DFT results

Calculations on neutral interstitial lithium (Li_i) in orthorhombic Li2CrO4 in No. 63 (28-site supercell) with PBEsol+U yield a total spin moment ms of the cell of 1 μ_B and a maximum site-projected spin moment of 0.628 μ_B.
With PBEsol, we obtain for cubic NiCu in No. 221 (remark: doubtful) a density of states N(E) averaged over approximately EF ± 0.2 eV of 1.215 states/eV per atom and a near-EF spin polarization of -45.83 %.
Calculations on monoclinic SnGe3O8 in No. 3 with PBEsol yield a mean electronic dielectric constant ε∞ of 4.670 and an isotropically averaged refractive index n(λ → ∞) of 2.161.
Calculations on a neutral gallium vacancy (VGa) (site 2 of 3) in rhombohedral InGa3O6 in No. 146 (40-site supercell) with PBEsol yield a maximum site-projected spin moment of 0.321 μ_B.
Calculations on a lithium substitutional on zinc (LiZn) (site 2 of 2) in monoclinic MgCdZn2O4 in No. 6 (1 out of 8) with PBE (remark: doubtful) yield a total spin moment ms of the cell of 0.357 μ_B and a maximum site-projected spin moment of 0.033 μ_B.
With PBEsol, we obtain for a cadmium substitutional on indium (CdIn) in rhombohedral InAl3O6 in No. 146 (1 out of 4) a substitution energy E_sub of 3.06 eV.
With PBE, we obtain for neutral germanium on the tungsten site (GeW) in tetragonal WGeSi in No. 107 (supercell size: 27 atoms, reference: pure elements) (remark: doubtful: it includes the strain energy of another functional's geometry) a defect formation energy of 4.14 eV.
With MACE-MPA-0 (machine-learned potential), we obtain for a tin substitutional on arsenic (SnAs) (site 2 of 2) in trigonal NbMoAs2 in No. 164 (1 out of 16) a substitution energy E_sub of 1.27 eV.
With PBE, we obtain for a neutral mercury vacancy (VHg) in rhombohedral CdHgSSe in No. 160 (28-site supercell) (remark: doubtful) a total spin moment ms of the cell of 0.457 μ_B and a maximum site-projected spin moment of 0.044 μ_B.
Calculations on Zn4SnSiO8 in F-43m with rigid-ion Morse (force field) yield a bulk modulus of 154 GPa.
With PBEsol, we obtain for trigonal SrGaAl2Si in No. 164 a density of states N(E) averaged over approximately EF ± 0.4 eV of 0.328 states/eV per atom.
With PBE, we obtain for the (110) surface of fcc Ti (14.3 Å thick layer) a density of states N(E) averaged over approximately EF ± 0.2 eV of 1.581 states/eV per atom.
Calculations on rhombohedral CaHfO2F2 in No. 160 with HSE06@PBE yield a calculated smallest direct gap of 6.394 eV.
Calculations on neutral cobalt on the silicon site (Co_Si) (next to 3 Co and 1 Ni) in rhombohedral VCoNiSi3 in No. 160 (24-site supercell) with PBE yield a calculated largest Eg near the Fermi energy of 0.253 eV and a calculated highest occupied to lowest unoccupied eigenvalue gap of 0.253 eV.
With LDA, we obtain for a nitrogen substitutional on oxygen (NO) (2-fold site) in MoO3-II in No. 11 (x_N = 16.7%) a total spin moment ms of the cell of 0.967 μ_B and a maximum site-projected spin moment of 0.273 μ_B.
With r²SCAN, we obtain for phosphorus at a substitutional site (PC) in diamond (C) (1 out of 32) a lattice parameter a of 3.613 Å, a mean distance between the dopant and its 4 nearest neighbours of 1.716 Å and a ΔV/V (per-atom volumes) of 4.806 %.